Calculated properties

Task: estimate the HSE06 result for a Sn atom occupying a Hf lattice site complexed with a Ti atom occupying a Hf lattice site in monoclinic HfO$_2$ (P2$_1$/c, monoclinic) (charge -1, spin 1/2, about C1 symmetry, nucleus: O with 1 Hf at 2.01 Å, 1 Ti at 2.04 Å and 1 Sn at 2.08 Å, 2.04 Å from the atom with the most spin).
Answer: isotropic ¹⁷O hyperfine coupling a 4.70 MHz, axial ¹⁷O hyperfine coupling b (A∥ = a + 2b) -1.60 MHz, quadrupole coupling eQVzz/h of ¹⁷O 1.94 MHz, field-gradient asymmetry η 0.88, net spin on the atom (in its Voronoi cell) 0.012 electrons and net s spin on the atom (in its PAW sphere) -0.001 electrons

Task: estimate the optB86b-vdW on r2SCAN geometries result for a Be atom occupying a Ti lattice site in CTi (Fm$\bar{3}$m, cubic) (rich limits set by the pure elements or spontaneous vacancies, ignoring other compounds) (remark: not checked against measurements).
Answer: solution energy (Ti-rich, Be from bulk Be) 4.14 eV and solution energy (C-rich, Be from bulk Be) 3.27 eV